formula & case & method & average H–Al bond length over 2 bonds to the defect H [Å] \\
\hline
w-aluminum nitride & complex formed by Hf on the Al site and a H interstitial, charge -1, C1 symmetry & HSE06 at r2SCAN's lattice & 1.808 \\